* CuIn2AsTe2 (I-4m2), (100) surface, 4.4 Å film: r2SCAN mean distance to the nearest neighbour 2.568 Å, distance between the film's outermost nuclei 4.414 Å, shortest distance between two atoms 2.538 Å
* ZrBrCl (R3m), ultrathin sheet, 4 monolayers: r2SCAN+D3(BJ) mean distance to the nearest neighbour 2.652 Å, height between the outermost atoms 23.55 Å, mean spacing of the layers 6.669 Å
* Zn$_4$LaMg$_2$ (100) surface (I4/mmm), thickness t = 10.4 Å: r2SCAN mean distance to the nearest neighbour 2.716 Å, distance between the film's outermost nuclei 9.484 Å, shortest distance between two atoms 2.529 Å
* Ga$_3$NPSb (11-20) surface (P3m1), thickness t = 3.7 Å: r2SCAN mean distance to the nearest neighbour 2.142 Å, distance between the film's outermost nuclei 3.064 Å, shortest distance between two atoms 1.878 Å
* Mn$_2$GeI$_6$ (P-31m), ultrathin sheet, 1-layer slab: r2SCAN+rVV10 (remark: not the ground state) mean distance to the nearest neighbour 2.915 Å, height between the outermost atoms 3.357 Å, lattice constant a 7.213 Å
* In3Ga2P2Sb3 (R3m), (11-20) surface, 4.3 Å film: r2SCAN mean distance to the nearest neighbour 2.537 Å, distance between the film's outermost nuclei 3.214 Å, shortest distance between two atoms 2.291 Å
* Cu$_3$Ag$_2$ (10-11) surface (R-3m), thickness t = 4.7 Å: r2SCAN mean distance to the nearest neighbour 2.498 Å, distance between the film's outermost nuclei 3.558 Å, shortest distance between two atoms 2.427 Å
* MgPbSSe (P-6m2), (11-20) surface, 7.9 Å film: r2SCAN mean distance to the nearest neighbour 2.642 Å, distance between the film's outermost nuclei 6.638 Å, shortest distance between two atoms 2.506 Å
* InPd$_2$Y$_2$, (100)-oriented film, thickness ≈ 8 Å, Pt substituted for the outermost Pd: PBEsol mean distance to the nearest neighbour 2.830 Å, height between the outermost atoms 6.199 Å, distance from a replaced site to the nearest atom of the rest of the film 2.822 Å
* SnPdAg$_2$ (11-20) surface (P-6m2), thickness t = 4.5 Å: r2SCAN mean distance to the nearest neighbour 2.755 Å, distance between the film's outermost nuclei 3.420 Å, shortest distance between two atoms 2.558 Å
* NbPtGe (Pnma), (001) surface, 15.0 Å film: r2SCAN mean distance to the nearest neighbour 2.546 Å, distance between the film's outermost nuclei 13.84 Å, shortest distance between two atoms 2.447 Å
* Si$_2$GeN$_4$ (010) surface (P2$_1$/m), thickness t = 4.4 Å: r2SCAN mean distance to the nearest neighbour 1.691 Å, distance between the film's outermost nuclei 3.635 Å, shortest distance between two atoms 1.605 Å
* Sr2ZrO4 (Pbam), (010) surface, 5.1 Å film: HSE06 mean distance to the nearest neighbour 2.152 Å, distance between the film's outermost nuclei 3.577 Å, shortest distance between two atoms 2.056 Å
* Ag$_2$LaSrGe$_2$ (11-20) surface (P-3m1), thickness t = 9.1 Å: r2SCAN mean distance to the nearest neighbour 2.774 Å, distance between the film's outermost nuclei 6.824 Å, shortest distance between two atoms 2.563 Å
* BiTeS (001) surface (C2/m), thickness t = 16.9 Å: PBEsol mean distance to the nearest neighbour 2.630 Å, distance between the film's outermost nuclei 14.12 Å, shortest distance between two atoms 2.538 Å
* Hf5MoRu4 (P4/mmm), (101) surface, 6.3 Å film: r2SCAN mean distance to the nearest neighbour 2.617 Å, distance between the film's outermost nuclei 5.540 Å, shortest distance between two atoms 2.567 Å
* tetragonal V$_5$Si$_3$ (101) surface, thickness t = 4.2 Å: r2SCAN mean distance to the nearest neighbour 2.379 Å, distance between the film's outermost nuclei 2.677 Å, shortest distance between two atoms 2.243 Å
* Al$_3$RhRu$_3$Ti (110) surface (P4mm), thickness t = 4.2 Å: r2SCAN mean distance to the nearest neighbour 2.527 Å, distance between the film's outermost nuclei 2.180 Å, shortest distance between two atoms 2.500 Å
* HfTiAsP (P-3m1), (11-20) surface, 5.4 Å film: PBEsol mean distance to the nearest neighbour 2.421 Å, distance between the film's outermost nuclei 3.974 Å, shortest distance between two atoms 2.298 Å
* Mn2Fe5Co (P3m1), (11-20) surface, 6.1 Å film: PBEsol (remark: doubtful) mean distance to the nearest neighbour 2.342 Å, distance between the film's outermost nuclei 4.991 Å, shortest distance between two atoms 2.286 Å
* NbVO$_4$ (001) surface (P2/c), thickness t = 10.0 Å: HSE06 mean distance to the nearest neighbour 1.898 Å, distance between the film's outermost nuclei 9.169 Å, shortest distance between two atoms 1.813 Å
* Ti3VCo4 (P4/mmm), (110) surface, 4.1 Å film: r2SCAN (remark: doubtful) mean distance to the nearest neighbour 2.367 Å, distance between the film's outermost nuclei 2.197 Å, shortest distance between two atoms 2.309 Å
* Ag$_2$GeSSe$_2$ (100) surface (Cmc2$_1$), thickness t = 18.2 Å: HSE06 mean distance to the nearest neighbour 2.400 Å, distance between the film's outermost nuclei 16.52 Å, shortest distance between two atoms 2.294 Å
* ZnCuPt$_2$Sc$_4$, (11-20)-oriented film, ~9 Å thick ({110} of the parent cubic lattice), outermost Cu replaced by Ni: PBEsol mean distance to the nearest neighbour 2.659 Å, height between the outermost atoms 7.096 Å, distance from a replaced site to the nearest atom of the rest of the film 2.537 Å